Computed values

Crystal & Space group & Method & Intensity reflection coefficient at 450 nm [%] & Intensity reflection coefficient at 550 nm [%] & Intensity reflection coefficient at 633 nm [%] & Intensity reflection coefficient at 650 nm [%] \\
\hline
D022 TlPd$_{3}$ & - & r²SCAN & 54 & 61 & 63 & 64 \\
monoclinic Y$_{6}$Te$_{2}$S & C2/m & r2SCAN+rVV10 & 37 & 46 & 49 & 49 \\
Zr3Pt3Zn2Al & Amm2 & r²SCAN & 51 & 57 & 57 & 56 \\
tetragonal Al$_{2}$Pd$_{8}$Se & P4/mmm & r²SCAN & 60 & 64 & 66 & 67 \\
rhombohedral Al$_{6}$Ga$_{12}$Mg & R-3 & r²SCAN & 93 & 93 & 93 & 93 \\
PtZn2In & P63/mmc & r²SCAN & 62 & 57 & 54 & 53 \\
orthorhombic RhLa$_{2}$P & Amm2 & r²SCAN & 46 & 45 & 48 & 48 \\
orthorhombic Ga$_{2}$ZnAg$_{5}$ & Pbam & r²SCAN & 65 & 83 & 88 & 89 \\
LaCoAl2 & Cmcm & r²SCAN & 52 & 52 & 53 & 53 \\
monoclinic AlAu$_{6}$Cu$_{5}$ & P2/m & r²SCAN & 51 & 66 & 77 & 80 \\
tetragonal AuNb & P4/mmm & r²SCAN & 51 & 57 & 59 & 59 \\
orthorhombic Zn$_{2}$Au$_{2}$Mg$_{3}$ & Cmmm & r²SCAN & 74 & 80 & 82 & 82 \\